{"formula": "ferroelectric orthorhombic hafnia", "case": "Mg_Hf-Ta_Hf, charge 0, spin 1/2, about C1 symmetry, nucleus: O with 1 Mg at 2.10 Å and 2 Hf at 2.24 Å, with the most spin", "xc": "DD-PBE0 on HSE06 geometries", "remark": "this charge is never the stable one; the electron may be partly the host's own", "isotropic ¹⁷O HFCC [MHz]": -44.7, "A_dip(¹⁷O) (A∥ = A_iso + 2A_dip) [MHz]": -124, "nuclear quadrupole coupling constant of ¹⁷O [MHz]": -14.1, "local spin population from Voronoi analysis [electrons]": 0.831}
{"formula": "α-aluminum oxide", "case": "C_Al-Cl_O, charge +1, spin 1/2, about C1 symmetry, nucleus: O with 1 C at 1.41 Å and 3 Al at 1.90 to 2.17 Å, 1.41 Å from the atom with the most spin", "xc": "PBEsol on HSE06 geometries", "isotropic ¹⁷O HFCC [MHz]": -27.7, "A_dip(¹⁷O) (A∥ = A_iso + 2A_dip) [MHz]": -11.1, "nuclear quadrupole coupling constant of ¹⁷O [MHz]": -7.44, "local spin population from Voronoi analysis [electrons]": 0.062}
{"formula": "monoclinic ZrO2", "sg": "P21/c", "case": "La on Zr's site next to Ti on Zr's site, charge 0, spin 1/2, about C1 symmetry, nucleus: O with 3 Zr at 2.05 to 2.18 Å, 2.71 Å from the atom with the most spin", "xc": "r2SCAN on HSE06 geometries", "remark": "a lower, rearranged state exists; in a test radical the isotropic part was over 25% off the all-electron value", "isotropic ¹⁷O HFCC [MHz]": -4.39, "A_dip(¹⁷O) (A∥ = A_iso + 2A_dip) [MHz]": -4.49}